First-principles data

The C_N-Mg_B associate in hexagonal BN (at the measured lattice, charge +1, spin 1/2, about Cs symmetry, nucleus: B with 3 N at 1.44 Å, 1.44 Å from the atom with the most spin, mean of 2 alike) was studied in DD-PBE0 on HSE06 geometries, where its isotropic ¹¹B hyperfine coupling constant equals -7.97 MHz, its A_dip(¹¹B) (A∥ = A_iso + 2A_dip) equals 4.52 MHz, its ¹¹B quadrupolar coupling constant CQ equals 3.74 MHz and its Voronoi spin population of the atom equals 0.006 electrons.